Calculated properties

We ran DFT (LDA) on a (100) slab of HfCuGeSi (P4/nmm) (film 11.1 angstroms in thickness) and found that its electron work function is 4.47 eV.

We ran vdW-DF-cx on a (010) slab of InAl₃As₃Sb (Cm) (film 10.4 angstroms in thickness) and found that its theoretical minimum vertical band gap is 1.128 eV.

We ran DFT-PBEsol on the neutral lithium interstitial in GaAlBP₃ (Cm) (relative to the pure elements, supercell of 36 atoms) and found that its defect formation enthalpy ΔH_f is 0.66 eV.

When the (001) surface of FeZn2 (I41/amd) (16.3 Å film) is calculated with DFT-HSE06, the theoretical band gap is 0.00 eV.

When a neutral Ti-on-Mg antisite in MgTiCu4 (P4/mmm) (24-atom cell) is calculated with BLYP, the mean density of states in a window of roughly ±0.4 eV centred on E_F is 0.590 states/eV per atom, the spin polarisation of the electronic states near the Fermi level is 7.64 % and the maximum local spin moment is 0.391 Bohr magnetons.

When PtNi2Cu3 (P3m1) is calculated with HISS, the mean density of states in a window of roughly ±0.2 eV centred on E_F is 0.269 states/eV per atom, the spin polarisation of the electronic states near the Fermi level is -14.41 % and the maximum local spin moment is 1.229 Bohr magnetons.

We ran DFT-PBEsol on rhenium at the tantalum position in MAX-phase Ta₂GaC (1-in-16 replacement) and found that its ΔE_sub is 1.72 eV.

When a (110) slab of Ba₄CaAg (P4/mmm) (film 5.8 angstroms in thickness) is calculated with WC, the electron work function is 0.82 eV.

We ran OFR2 on molybdenum at the hafnium position in HfTe (P4/nmm) (1-in-16 replacement) and found that its mean density of states in a window of roughly ±0.4 eV centred on E_F is 0.553 states/eV per atom.

We ran DFT-HSE06 on a neutral gold monovacancy in Nb₂AuC (R3̄m) (28-atom supercell) and found that its mean density of states in a window of roughly ±0.4 eV centred on E_F is 0.424 states/eV per atom.

Experiment gives undoped GeBi2Te4 (R-3m) a band gap of 0.2 eV (0 K). When K substituting for Bi in GeBi2Te4 (R-3m) (1 in 8) is calculated with DFT-HSE06, the theoretical width of the largest electronic gap close to E_F is 1.001 eV and the theoretical E_LUMO − E_HOMO is 0.000 eV.

When V substituting for In (4-fold site) in tetragonal InTe (I4/mcm) (1 in 16) is calculated with DFT-r2SCAN, the lattice parameter a is 8.570 angstrom, the c is 7.168 angstrom, the mean distance between the dopant and its 4 nearest neighbours is 2.679 angstrom and the change in average atomic volume is -0.949 %.

When the (001) surface of WRh4Pt4 (I4/mmm) (5.8 Å film) is calculated with DFT-PBEsol, the mean density of states in a window of roughly ±0.2 eV centred on E_F is 1.196 states/eV per atom.

We ran DFT-PBEsol on a (101) slab of Ca₃Mg₄ (I4/mmm) (film 3.7 angstroms in thickness) and found that its surface formation energy is 0.67 J m-2.

We ran DFT (LDA) on Mn3FeS6 (R-3) and found that its mean density of states in a window of roughly ±0.4 eV centred on E_F is 0.868 states/eV per atom, its spin polarisation of the electronic states near the Fermi level is -39.29 % and its maximum local spin moment is 3.154 Bohr magnetons.

When a neutral Sc vacancy in ScCo2In (P4/mmm) (32-atom cell, from the pure elements) is calculated with DFT-PBEsol, the defect formation enthalpy ΔH_f is 4.15 eV.